Simulation summary

Within PBEsol+SOC, YFe2Zn [R3m] is found to have a DOS within ~0.2 eV of EF of 0.737 states/eV per atom, a maximum site-projected spin moment of 1.424 μB and a maximum on-site orbital magnetic moment (absolute value) of 0.019 μB.

GaAl2N2As [Cm, no. 8] was studied in PBEsol, where its DOS within ~0.2 eV of EF equals 0.106 states/eV per atom.

Within r2SCAN+rVV10, MgIr2Ga [P4/mmm] is found to have a DOS within ~0.2 eV of EF of 0.248 states/eV per atom and a Fermi velocity averaged over the Fermi surface of 9.634 10⁵ m/s.

Within rSCAN, Mg2ScZrAu2Cu2 [P-4m2] is found to have a DOS within ~0.2 eV of EF of 0.556 states/eV per atom.

Within WC, Hf2ZrN [Immm] is found to have a DOS within ~0.2 eV of EF of 0.677 states/eV per atom and a Fermi velocity averaged over the Fermi surface of 3.013 10⁵ m/s.

FeIr2Rh [I-4m2, no. 119] was studied in PBEsol, where its DOS within ~0.2 eV of EF equals 1.071 states/eV per atom, its Fermi velocity averaged over the Fermi surface equals 3.593 10⁵ m/s, its spin polarization near the Fermi level equals 3.63 %, its VRH shear modulus G equals 171.8 GPa, its VRH Young's modulus equals 429.1 GPa and its elastic modulus C11 equals 429.4 GPa.

Within LDA, LaY3Sb2Se2 [Pm, no. 6] is found to have a DOS within ~0.2 eV of EF of 0.432 states/eV per atom.

Within r2SCAN+SOC, AuSn [P6/mmm, no. 191] (on the lattice of CuSn) (remark: doubtful) is found to have a DOS within ~0.2 eV of EF of 0.356 states/eV per atom.

MgFePt2 [P4/mmm, no. 123] was studied in revTPSS, where its DOS within ~0.2 eV of EF equals 0.485 states/eV per atom, its Fermi velocity averaged over the Fermi surface equals 5.395 10⁵ m/s, its spin polarization near the Fermi level equals -44.86 % and its maximum site-projected spin moment equals 3.074 μB.

Within PBEsol+SOC, FeMn2Pt [P4/mmm, no. 123] (remark: doubtful) is found to have a DOS within ~0.2 eV of EF of 1.498 states/eV per atom, a maximum site-projected spin moment of 1.306 μB and a maximum on-site orbital magnetic moment (absolute value) of 0.069 μB.

body-centered tetragonal In (-2% uniaxial strain along [001]) was studied in HISS, where its DOS within ~0.2 eV of EF equals 0.376 states/eV per atom and its Fermi velocity averaged over the Fermi surface equals 17.67 10⁵ m/s.

TiVC [Cmmm, no. 65] was studied in HSE06, where its DOS within ~0.2 eV of EF equals 0.391 states/eV per atom.

PtNiSi [P4/nmm, no. 129] was studied in HISS+SOC, where its DOS within ~0.2 eV of EF equals 0.076 states/eV per atom.

Within PBEsol, CuPd2Sn [Fm-3m] (on the lattice of HfPd2Sn) is found to have a DOS within ~0.2 eV of EF of 0.450 states/eV per atom and a Fermi velocity averaged over the Fermi surface of 8.041 10⁵ m/s.

Within r2SCAN+SOC, YAgZnAl2 [I4mm, no. 107] is found to have a DOS within ~0.2 eV of EF of 0.367 states/eV per atom.

Within optB86b-vdW, Ni2S [Cmcm, no. 63] is found to have a DOS within ~0.2 eV of EF of 1.000 states/eV per atom.

Within r2SCAN+SOC, Pt3Au2Cu [P-3m1, no. 164] (-1.5% uniaxial strain along [1-100]) is found to have a DOS within ~0.2 eV of EF of 0.486 states/eV per atom.

Within r2SCAN, GeSn6C [P3m1, no. 156] (+2.4% biaxial strain in the (0001) plane) is found to have a DOS within ~0.2 eV of EF of 0.286 states/eV per atom, an energy difference ΔE with respect to the unstrained lattice of 9.742 meV per atom and an average in-plane stress (σxx + σyy)/2 (tensile > 0) of 2.232 GPa.

Within r2SCAN, Pd [Fm-3m, no. 225] (+1.6% uniaxial strain along [111]) is found to have a DOS within ~0.2 eV of EF of 2.132 states/eV per atom, a Fermi velocity averaged over the Fermi surface of 2.942 10⁵ m/s, a direction-averaged Drude plasma frequency of 7.341 eV, an ab-plane unscreened plasma frequency of 7.488 eV, a Drude ħω_p (c-axis component) of 7.037 eV and a ⟨ρλ⟩ (orientational average) of 4.470 10⁻¹⁶ Ω m². Experiment gives unstrained Pd (Fm-3m) a plasma energy of 6.5 eV (crystalline, Drude range up to 0.16 eV, damping 0.16 eV, optical), a plasma energy of 5.5 eV and a plasma energy of 5.67 eV (from infrared Drude fit, optical).

Pd3SnSe5 [R3] was studied in r2SCAN, where its DOS within ~0.2 eV of EF equals 0.391 states/eV per atom, its VRH shear modulus G equals 19.49 GPa, its VRH Young's modulus equals 52.78 GPa, its elastic modulus C11 equals 94.55 GPa, its elastic modulus C12 equals 50.33 GPa and its elastic modulus C13 equals 44.71 GPa.

La3CaAu [Pm-3m] (on the lattice of Sr3CaAu) was studied in M11-L, where its DOS within ~0.2 eV of EF equals 2.843 states/eV per atom.

Within PBEsol, La2Pd2SiAs [P-6m2, no. 187] (at 2 GPa) is found to have a DOS within ~0.2 eV of EF of 0.587 states/eV per atom.

MgCdPt2In2 [P-4m2] was studied in PBEsol, where its DOS within ~0.2 eV of EF equals 0.410 states/eV per atom, its VRH shear modulus G equals 22.75 GPa, its VRH Young's modulus equals 63.34 GPa, its elastic modulus C11 equals 131.3 GPa, its elastic modulus C12 equals 81.86 GPa and its elastic modulus C13 equals 80.05 GPa.

Within TM, RuCu3 [Pmmm] is found to have a DOS within ~0.2 eV of EF of 0.726 states/eV per atom and a Fermi velocity averaged over the Fermi surface of 3.923 10⁵ m/s.

Within r2SCAN, L12 Au3Cu (+2% biaxial strain in the (110) plane, other dimensions held) (remark: doubtful: the k-mesh, or the interpolation on it, may be too coarse) is found to have a DOS within ~0.2 eV of EF of 0.324 states/eV per atom and a Fermi velocity averaged over the Fermi surface of 9.193 10⁵ m/s.

Within AM05, Pd5Ge [C2/m] is found to have a DOS within ~0.2 eV of EF of 0.645 states/eV per atom.

Within LDA+SOC, MnAlTe [F-43m, no. 216] (remark: not the ground state) is found to have a DOS within ~0.2 eV of EF of 1.111 states/eV per atom, a maximum site-projected spin moment of 3.423 μB and a maximum on-site orbital magnetic moment (absolute value) of 0.050 μB.

AlAu3 [Pm-3m, no. 221] was studied in GW (G₀W₀@PBEsol), where its DOS within ~0.2 eV of EF equals 0.317 states/eV per atom and its Fermi velocity averaged over the Fermi surface equals 11.41 10⁵ m/s.

Within OFR2, ScTa5 [Cmmm, no. 65] (on the lattice of ScMo5) is found to have a DOS within ~0.2 eV of EF of 1.379 states/eV per atom.

SnGeAs2 [I-42d] was studied in HISS (remark: doubtful: it relaxed to a cell whose proportions differ from the given one's by over 8%), where its DOS within ~0.2 eV of EF equals 0.096 states/eV per atom.

HfTiNbZn [P4mm, no. 99] was studied in HSE06, where its DOS within ~0.2 eV of EF equals 0.942 states/eV per atom and its Fermi velocity averaged over the Fermi surface equals 3.727 10⁵ m/s.

Within rVV10, GaAlNP [R3m, no. 160] is found to have a DOS within ~0.2 eV of EF of 0.073 states/eV per atom.